DFT results

| crystal | space group | case | functional | ionization energy [eV] |
|---|---|---|---|---|
| CsAlTe2 | C2/c | (100) surface, 11.1 Å film | MS0 | 4.66 |
| ullmannite-type IrSSb(001) | - | thickness t = 6.0 Å | PBEsol | 4.84 |